First-principles data

When MgSnS2 in P4/nmm, tetragonal (under an applied pressure of 6 GPa) is calculated with rVV10 (remark: doubtful: the gap is so narrow that the bands may be inverted), the CBM effective mass is 0.33 mₑ.